formula, symmetry, case, theory, result
Y2AgAuTe, P-6m2, at 1.5 GPa, MACE-MPA-0 (machine-learned potential), wavenumber of the lowest-lying optical phonon at the Brillouin zone centre (negative if imaginary) 48.59 cm-1
La4SnGe3, "Cm, No. 8", (010) plane strained biaxially by -1%, PET-OMat-S (machine-learned potential), wavenumber of the lowest-lying optical phonon at the Brillouin zone centre (negative if imaginary) 55.06 cm-1
Sr2BiCl2, I4/mmm, -, SevenNet-0 (machine-learned potential), wavenumber of the lowest-lying optical phonon at the Brillouin zone centre (negative if imaginary) 46.83 cm-1
LaAuSi, "Pmma, No. 51", -, PBEsol, wavenumber of the lowest-lying optical phonon at the Brillouin zone centre (negative if imaginary) 50.50 cm-1; λ 0.553; electronic MFP λe (T = 300 K) 4.547 nm